Simulation summary

La8GeSe4S3 (space group R-3m) was studied in r²SCAN, where its density of states within about 0.4 eV of the Fermi level equals 0.487 states/eV per atom.

Within r²SCAN+SOC, the neutral carbon vacancy (V_C) (site 3 of 5) in NbWSi3C5 (space group P3m1) (40-atom host supercell) is found to have a density of states within about 0.4 eV of the Fermi level of 0.316 states/eV per atom.

Hafnium on a lattice site (Hf_Zr) in Zr (zirconium) (space group Fm-3m) (substituted fraction x = 1/27) was studied in rMS-RPBEl, where its density of states within about 0.4 eV of the Fermi level equals 1.455 states/eV per atom.

Within PBEsol, CrMnRh6 (space group P4/mmm) is found to have a density of states within about 0.4 eV of the Fermi level of 0.982 states/eV per atom, a spin polarisation near the Fermi level of 31.86 % and a largest spin moment on one atom of 2.957 μB.

Within LDA, a neutral calcium self-interstitial (Ca_i) in CaAg4P2 (space group Cmmm) (35-atom host supercell) is found to have a density of states within about 0.4 eV of the Fermi level of 0.246 states/eV per atom.

Within HSEsol, a neutral Ti vacancy (14-fold site) in Ti6CoGa2 (space group P-62m) (27-atom cell) is found to have a density of states within about 0.4 eV of the Fermi level of 0.738 states/eV per atom.

hexagonal Pd2Ge (space group P-62m) was studied in PBEsol, where its density of states within about 0.4 eV of the Fermi level equals 0.238 states/eV per atom, its shear modulus (Hill average) equals 37.98 GPa, its Young's modulus (Hill average) equals 106.3 GPa, its elastic constant C11 equals 243.3 GPa, its elastic constant C12 equals 154.5 GPa and its elastic constant C13 equals 173.5 GPa.

Scandium at the titanium position (Sc_Ti) in Ti3Ir2In3 (space group P-62m) (substituted fraction x = 1/9) was studied in r²SCAN, where its density of states within about 0.4 eV of the Fermi level equals 0.419 states/eV per atom.

Within HISS, Mg2Pt3Ga2 (space group R-3m) is found to have a density of states within about 0.4 eV of the Fermi level of 0.185 states/eV per atom.

Within PBEsol, vanadium at the iron position (next to 2 Fe and 6 Si) in Fe2Si (diiron silicide) (space group P-3m1) (substituted fraction x = 1/24) is found to have a density of states within about 0.4 eV of the Fermi level of 0.722 states/eV per atom, a spin polarisation near the Fermi level of 15.45 %, a net spin moment of the cell of 24.9 μB and a largest spin moment on one atom of 2.555 μB.

Mn substituting for Cu (site 1 of 4) in Cu10Sn3 (space group P63/m) (1 in 20) was studied in r²SCAN, where its density of states within about 0.4 eV of the Fermi level equals 0.236 states/eV per atom, its spin polarisation near the Fermi level equals -9.56 %, its net spin moment of the cell equals 4.123 μB and its largest spin moment on one atom equals 4.087 μB.

Within HSE06, a Bi-on-Al substitution (site 1 of 7) in intermetallic MoAl4 (space group Cm, no. 8) (with 4.17% bismuth) is found to have a density of states within about 0.4 eV of the Fermi level of 0.117 states/eV per atom.